## monoclinic hafnia, vacancy-tungsten pair (VHf–WHf), net spin 0 μB at charge -2 and 1 μB at charge -3
HISS results
remark: such values missed their lab check
luminescence band width at 0 K for capture of an electron by the defect with charge -2: 0.53 eV

## rutile GeO2 [P42/mnm], Ir on Ge's site, net spin 1 μB at charge 0 and 0 μB at charge -1
DD-r²SCAN results
remark: such values missed their lab check
luminescence band width at 0 K for capture of an electron by the defect with charge 0: 0.60 eV
emission FWHM at 0 K for hole capture in charge state -1: 0.60 eV

## diamond cubic silicon [Fd3̄m, No. 227], tin-selenium pair (SnSi–SeSi), net spin 1 μB at charge +1 and 0 μB at charge 0
DD-r²SCAN results
remark: such values missed their lab check
luminescence band width at 0 K for capture of an electron by the defect with charge +1: 0.05 eV
emission FWHM at 0 K for hole capture in charge state 0: 0.06 eV

## alpha-Al2O3 [R-3c], Re on Al's site, net spin 0 μB at charge +4 and 1 μB at charge +3
HISS results
remark: an unsure charge correction; such values missed their lab check
luminescence band width at 0 K for capture of an electron by the defect with charge +4: 0.73 eV

## 4H-silicon carbide, nitrogen-nitrogen pair (Nᵢ–N_C), on the hexagonal site of C, net spin 1 μB at charge +1 and 0 μB at charge 0, in a metastable form at charge +1
HSE results
remark: such values missed their lab check
luminescence band width at 0 K for capture of an electron by the defect with charge +1: 0.48 eV

## alpha-quartz silica [P3₂21, No. 154], hydrogen-germanium pair (Hᵢ–Ge_Si), net spin 1 μB at charge 0 and 0 μB at charge -1
DD-r²SCAN results
remark: it has rearranged away from the named sites; one charge is never the lowest (negative U); such values missed their lab check
luminescence band width at 0 K for capture of an electron by the defect with charge 0: 0.57 eV
emission FWHM at 0 K for hole capture in charge state -1: 0.57 eV

## tetragonal rutile tin dioxide, technetium on the tin site (TcSn), net spin 2 μB at charge +1 and 3 μB at charge 0
HSE results
remark: such values missed their lab check
emission FWHM at 0 K for hole capture in charge state 0: 0.51 eV

## HfZrO4 [Pc], vacancy of O next to a vacancy of Zr, on the O site with 2 Hf + 1 Zr neighbours at a mean 2.11 Å, net spin 1 μB at charge +1 and 0 μB at charge 0, in a metastable form at charge 0
HSE results
remark: such values missed their lab check
luminescence band width at 0 K for capture of an electron by the defect with charge +1: 0.62 eV

## w-aluminum nitride, hydrogen-scandium pair (Hᵢ–Sc_Al), net spin 0 μB at charge +1 and 1 μB at charge 0, in a metastable form at charge 0
DD-r²SCAN results
remark: one charge is never the lowest (negative U); such values missed their lab check
emission FWHM at 0 K for hole capture in charge state 0: 0.65 eV

## zinc-blende gallium phosphide [F4̄3m, No. 216], rhenium on the gallium site (ReGa), net spin 1 μB at charge +1 and 0 μB at charge 0
HISS results
remark: such values missed their lab check
luminescence band width at 0 K for capture of an electron by the defect with charge +1: 0.13 eV
emission FWHM at 0 K for hole capture in charge state 0: 0.13 eV

## carbon [Fd3̄m, No. 227], gold substitutional (AuC), net spin 1 μB at charge +2 and 2 μB at charge +1
DD-r²SCAN results
remark: the spin is unsure; such values missed their lab check
luminescence band width at 0 K for capture of an electron by the defect with charge +2: 0.17 eV
emission FWHM at 0 K for hole capture in charge state +1: 0.19 eV

## β-gallium(III) oxide, osmium on the gallium site (OsGa), on the Ga site with 6 O neighbours at a mean 2.00 Å, net spin 3 μB at charge +2 and 2 μB at charge +1
r²SCAN results
remark: such values missed their lab check
luminescence band width at 0 K for capture of an electron by the defect with charge +2: 0.51 eV